Computed values

Within rigid-ion Morse (force field), the ilmenite-type zinc metatitanate (0001) surface (9.4 Å thin film) is found to have a surface formation energy of 1.0 J m⁻².